crystal & case & method & remark & result \\
\hline
amorphous SiO2 with 4.1 OH per nm² & reaction O-H* + Ru(EtCp)(dmpd) → O-Ru(EtCp)* + Hdmpd (Ru(EtCp)(dmpd) = (2,4-dimethylpentadienyl)(ethylcyclopentadienyl)ruthenium) at a full inhibitor layer of acetic acid (bound by AcOH + OH* → C2H3O2* + H2O; 3.4 per nm²), 1.45 nm² cell & ωB97M-V//r2SCAN+rVV10 & not checked against measurements; one patch of a glass that a learned potential made; the slab has a lower form & ΔE, separated reactants → adsorbed products 0.58 eV; reaction energy from the separated reactants to the separated products 1.22 eV \\
CH2C(O)CHC(CH2)O* + O* → CH2C(O)CHC(CH)O* + OH* step on the (211) surface of Rh & - & r2SCAN+rVV10//rev-vdW-DF2 & not checked against measurements; the slab's lower magnetic state isn't used & reaction energy with each species adsorbed separately -0.31 eV \\
the reaction Mo(NH)(OH)* → Mo(H2O)N* on Mo/N-terminated β-Mo2N(001) & - & r2SCAN+rVV10//rev-vdW-DF2 & this method puts whole depositions too far uphill & reaction energy with each species adsorbed separately 1.53 eV \\
AlH(CH3)2Cl_ads → Al(CH3)2Cl_ads + H_ads on aluminum-terminated RuAl(100) & - & optB88-vdW//rev-vdW-DF2 & this method puts whole depositions too far uphill & reaction energy with each species adsorbed separately 0.27 eV \\